Simulation summary

perovskite BaTiO$_{3}$ with 1 K at Ba sites and 1 Nb at Ti sites among 8 formula units, single quasi-random supercell, zero stress | HSE06 on r2SCAN+rVV10 geometries (remark: not checked against measurements) | ΔE$_{f}$ w.r.t. 0.875 BaTiO$_{3}$ + 0.125 KNbO$_{3}$ (both perovskite): 21.1 meV per formula unit